amorphous ternary oxide containing indium and gallium in a mole ratio of 2 to 1, In atom (bonded to 7 O at 2.13 to 2.65 Å), defect-free, melt-quenched sample 4 | HSE06 on r2SCAN geometries (remark: such values missed their lab check, which had only other elements; a learned potential made the glass) | quadrupole coupling constant C_Q of ¹¹⁵In: -148 MHz
amorphous ternary oxide containing indium and zinc in a mole ratio of 1 to 2, In atom (bonded to 6 O at 2.12 to 2.33 Å), defect-free, melt-quenched sample 7 | DFT (r2SCAN) (remark: such values missed their lab check, which had only other elements; a learned potential made the glass) | quadrupole coupling constant C_Q of ¹¹⁵In: -131 MHz | quadrupolar asymmetry parameter η_Q: 0.37
amorphous In-Ga-Zn-O (In:Ga:Zn = 1:2:1), In atom (bonded to 5 O; to 6 O without the defect; 2.35 Å from the defect) at an O vacancy (charge +2; the missing O was bonded to 2 In, 1 Ga and 1 Zn; nearest metals In at 2.3 Å, In at 2.5 Å, Ga at 2.5 Å, Zn at 2.5 Å and In at 3.3 Å) | HSE06 on r2SCAN geometries (remark: such values missed their lab check, which had only other elements; a learned potential made the glass) | quadrupole coupling constant C_Q of ¹¹⁵In: 325 MHz
amorphous In-Ga-Zn oxide (In:Ga:Zn = 2:3:1), In atom (bonded to 6 O; to 5 O without the defect; 2.61 Å from the defect) at interstitial H (charge -1; as a hydroxyl; nearest metals Ga at 2.3 Å, Zn at 2.5 Å, In at 2.6 Å, Ga at 3.1 Å and In at 3.1 Å) | HSE06 on r2SCAN geometries (remark: such values missed their lab check, which had only other elements; a learned potential made the glass; metals trap two of the electrons, and in HSE06 such forms are almost never as stable as charge +1; includes a lasting rearrangement of the glass) | quadrupole coupling constant C_Q of ¹¹⁵In: -330 MHz
amorphous ternary oxide containing indium and gallium in a mole ratio of 3 to 1, In atom (bonded to 6 O; 3.31 Å from the defect) at an O vacancy holding two H (charge +2; as one H on metal and a hydroxyl; the missing O was bonded to 2 In and 2 Ga; nearest metals Ga at 1.8 Å, In at 2.4 Å, Ga at 2.4 Å, In at 2.4 Å and Ga at 3.4 Å) | DFT (r2SCAN) (remark: such values missed their lab check, which had only other elements; a learned potential made the glass) | quadrupole coupling constant C_Q of ¹¹⁵In: 134 MHz | quadrupolar asymmetry parameter η_Q: 0.55
amorphous In-Ga-Zn oxide (In:Ga:Zn = 3:1:1), In atom (bonded to 6 O; 3.38 Å from the defect) at interstitial H (charge -1; as a hydroxyl; nearest metals In at 2.6 Å, Zn at 2.8 Å, In at 2.8 Å, In at 2.9 Å and In at 3.0 Å) | DFT (r2SCAN) (remark: such values missed their lab check, which had only other elements; a learned potential made the glass; it may ionize in a larger cell; metals trap two of the electrons, and in HSE06 such forms are almost never as stable as charge +1; includes a lasting rearrangement of the glass) | quadrupole coupling constant C_Q of ¹¹⁵In: -206 MHz | quadrupolar asymmetry parameter η_Q: 0.87
amorphous In-Ga oxide (In:Ga = 1:1), In atom (bonded to 5 O; 3.89 Å from the defect) at an O vacancy holding one H (charge +1; as H on metal; the missing O was bonded to 3 Ga; nearest metals Ga at 1.7 Å, Ga at 2.0 Å, Ga at 2.3 Å, Ga at 3.3 Å and In at 3.5 Å) | HSE06 on r2SCAN geometries (remark: such values missed their lab check, which had only other elements; a learned potential made the glass) | quadrupole coupling constant C_Q of ¹¹⁵In: -296 MHz
amorphous In2O3 (a-In2O3), In atom (neighbours O at 2.05, 2.12, 2.16, 2.18 and 2.20 Å; nearest metal In at 3.17 Å; 2.13 Å from the defect) at an O vacancy (charge +2; the missing O was bonded to 4 In; nearest metals In at 2.1 Å, In at 2.1 Å, In at 2.6 Å, In at 3.0 Å and In at 3.5 Å) | DFT (r2SCAN) (remark: such values missed their lab check, which had only other elements; a learned potential made the glass) | quadrupole coupling constant C_Q of ¹¹⁵In: 205 MHz | quadrupolar asymmetry parameter η_Q: 0.83